Computed values

Calculations on RuVO₄ in P2₁ (double counting: following, bands: r2scan, kelvin: 600) with r²SCAN+DMFT at 600 K yield a change in resistivity ρ on lowering the assumed scattering rate from Γ to Γ/10 of 39 % and an electronic contribution to the thermal conductivity of the paramagnetic phase at 600 K (DMFT) of 2.7 W/(m K).